First-principles data

Formula  Symmetry  System  measured  Functional  Remark  Result
Ni3MgB  Pm-3m  -  -  vdW-DF3-opt1  -  density of states within about 0.2 eV of the Fermi level 0.739 states/eV per atom
Zn3Hg4CdTe8  R3m  -  -  DFT-HSE06  -  calculated smallest direct gap 0.638 eV; hole mass (harmonic mean over directions) 0.133 m_e
Al2InNP2  P3m1  at 16 GPa  -  DFT-HSE06  -  calculated smallest direct gap 1.231 eV
Mo4SnGeC2  P-6m2  -  -  r2SCAN+SOC  -  formation energy -0.05 eV/atom
GaMoOCl4  C2  -  -  DFT-r2SCAN  doubtful: it includes the strain energy of another functional's geometry  formation energy -1.24 eV/atom
Ba3SiSe5  I4/mcm  -  Ba3SiSe5 (orthorhombic, Pnma): band gap 2.58 eV  DFT-r2SCAN  -  calculated smallest direct gap 2.052 eV
Al2BaAs2  R-3m  -  -  DFT-r2SCAN  -  density 4.293 g/cm³; mean distance to the nearest neighbour 2.704 Å; lattice constant a 4.109 Å; lattice constant c 27.07 Å; mean distance from the Al site to its 4 nearest neighbours 2.560 Å
FeCo2Pd  P4mm  -  -  PET-OMat-S (machine-learned potential)  -  lowest optical phonon at the zone centre (negative if imaginary) 108.0 cm⁻¹